Computed values

compound, symmetry, theory, result
monoclinic AuRbCsAs, "P21/m, #11", r2SCAN+rVV10, abs(CQ) for Rb 5.79 MHz; highest Rb NQR frequency 2.91 MHz; principal component of the electric field gradient at the arsenic site -10.1 ×10²¹ V/m²; quadrupole asymmetry parameter for arsenic 0.08; abs(CQ) for As 75.7 MHz; highest As NQR frequency 37.9 MHz
orthorhombic TiHfSb, "Pnma, #62", DFT (r2SCAN), average volume per atom 20.2 A^3/atom
rhombohedral GaIn2Au, "R3m, #160", DFT (r2SCAN), average Bader volume of Au 26.4 Å3; average Bader volume of In 22.3 Å3; average Bader volume of Ga 22.6 Å3
Sc6Mg2O, Fm-3m, DFT (r2SCAN), minimum scandium–oxygen bond distance d_min 2.23 Å; minimum scandium–magnesium bond distance d_min 3.22 Å
tetragonal Al5Co4Ti, "P4/mmm, #123", DFT (r2SCAN), average Bader volume of Ti 13.0 Å3; average Bader volume of Co 18.4 Å3; average Bader volume of Al 7.3 Å3
tetragonal Ca4GeSb, "P4/mmm, #123", DFT (r2SCAN), absorption cross section per unit volume of a small sphere in water from 400 to 700 nm 8.6 μm²/μm³; absorption cross section per unit volume of a small sphere in water from 700 to 1350 nm 2.7 μm²/μm³
tetragonal Al2CuAgS4, "I-42m, #121", DFT (r2SCAN), electron band mass 0.26 m_e
hexagonal NiLaP, "P63/mmc, #194", DFT (r2SCAN), absorption cross section per unit volume of a small sphere in water from 400 to 700 nm 16 μm²/μm³; absorption cross section per unit volume of a small sphere in water from 700 to 1350 nm 7.1 μm²/μm³
Sr2CuOsO6, I4/m, r2SCAN+U, net magnetic moment μ 0.10 Bohr magnetons per atom
tetragonal In4AuTi5, "P4/mmm, #123", DFT (r2SCAN), density of states at the Fermi level with spin-orbit coupling 0.58 per eV per atom
Rb2PbSi2O7, C2/c, r2SCAN+SOC, spin splitting ΔEVB 0.00 meV; coefficient α of the SOC-induced valence-band spin splitting 0.00 eV Å; conduction-band spin splitting Δc 0.00 meV; spin-splitting coefficient α for conduction electrons 0.00 eV Å
monoclinic Tb2SmK3S6, "C2/m, #12", r2SCAN+rVV10, minimum terbium–sulfur bond distance d_min 2.77 Å; minimum samarium–sulfur bond distance d_min 2.81 Å; minimum potassium–sulfur bond distance d_min 3.15 Å
tetragonal MgAgCsTe2, "I-4m2, #119", r2SCAN+rVV10, computed direct band gap 2.24 eV; computed fundamental gap including spin–orbit effects 2.04 eV
monoclinic GaPt8Pd2, "C2/m, #12", DFT (r2SCAN), plasma frequency 3.59 eV; Fermi velocity vF (rms) 2.70 ×10⁵ m/s; bulk resistivity × electron mean free path 11.9 ×10⁻¹⁶ Ω m²; smallest intraband plasma frequency 3.28 eV; maximum plasma energy ħω_p 3.78 eV; resistivity–mean free path product along the best axis 10.6 ×10⁻¹⁶ Ω m²
trigonal AgCsB2Cl8, "P-3, #147", r2SCAN+rVV10, me* (DOS) 1.0 m_e; Nc at 300 K 2.6e+19 cm⁻³; gap to the next-higher conduction band 1.36 eV; effective mass of holes 3.9 m_e; hole density-of-states effective mass 11 m_e; valence-band effective DOS at 300 K 9e+20 cm⁻³
tetragonal IrFr2F6, "I4/mmm, #139", r2SCAN shifted to the HSE06 gap, computed E_onset − Eg 3.59 eV; direct optical absorption onset E_onset at 10 μm⁻¹ 5.91 eV; direct contribution to the absorption coefficient at 589 nm 0.00 per μm; ideal PCE at 0.5 μm absorber thickness (direct transitions only) 1.1 %